Computed values

fluorinated (0001)-oriented alpha-phase Al2O3, fluorine areal density 15.3×10¹⁴ cm⁻², ligand transfer F* + Hacac → acac* + HF, which hands acac to a top Al atom (originally bonded to 3 O and 3 F), A = 1.37 nm² per surface cell by r²SCAN+rVV10 (remark: the saddle may be that of another motion) -> O-Al separation at the saddle point (bond formed in the reaction) 1.84 Å, H-F separation at the saddle point (bond formed in the reaction) 0.96 Å, H-O separation at the saddle point (bond broken in the reaction) 2.44 Å, lower bound for the TS imaginary mode (magnitude) 124 cm⁻¹
α-AlF3(01-12) at its fivefold-coordinated site, ligand transfer F* + HCOOH → HCOO* + HF, which hands HCOO to a top Al atom (originally bonded to 5 F), A = 1.92 nm² per surface cell by r²SCAN+rVV10 -> O-Al separation at the saddle point (bond formed in the reaction) 1.84 Å, H-F separation at the saddle point (bond formed in the reaction) 1.00 Å, H-O separation at the saddle point (bond broken in the reaction) 1.40 Å, lower bound for the TS imaginary mode (magnitude) 195 cm⁻¹